At the r²SCAN level, the (101̄0) Ba₃Sc₂TaO₉ surface (P3̄m1, No. 164) (terminated by a half-occupied layer of O, with BaScO, 2 O and BaTaO beneath) shows a surface energy γ of 1.19 J/m².

According to r²SCAN, the (201̄) Na₂CN₂ surface (C2/m, No. 12) (N-terminated, with Na beneath) has a surface energy γ of 0.37 J/m².

At the r²SCAN level, the (010) Gd₂Ge₂O₇ surface (C2/m, No. 12) (Gd-terminated, with 2 O beneath) shows a surface energy γ of 1.25 J/m².

According to r2SCAN+U, the (110) surface of MnSnGeO6 (P42nm) (ending in 2 O over O) has a surface energy γ of 1.15 J/m².

At the r²SCAN level, the (116) MgPt₇Ge₂ surface (I4/mmm, No. 139) (terminated by 2 Pt, with Ge beneath) shows a surface energy γ of 1.43 J/m².

According to r²SCAN, the (101̄0) CaIn₂ surface (P6₃/mmc, No. 194) (terminated by a half-occupied layer of Ca, with In beneath) has a surface energy γ of 0.90 J/m².

According to r2SCAN+rVV10, the (041) surface of Ta2NiSe5 (Cmcm) (ending in Se (out of 3 Se) over Se, half a plane of Ta, Ni, Se, Ta, 3 Se, 2 Se (out of 3 Se) and Se) has a surface energy γ of 0.27 J/m².

According to r²SCAN, the (100) Y₅Ru₂O₁₂ surface (C2/m, No. 12) (Y-terminated, with Y and 2 O beneath) has a surface energy γ of 1.66 J/m².